* AuAsF6 (space group R-3m): r2SCAN meta-GGA density ρ 6.18 g/cm^3, decomposition energy (negative if stable) 49 meV per atom, cohesive energy per atom 3.25 eV atom⁻¹
* Ti2Sb (space group I4/mmm): r2SCAN meta-GGA net spin moment 0.00 μ_B/atom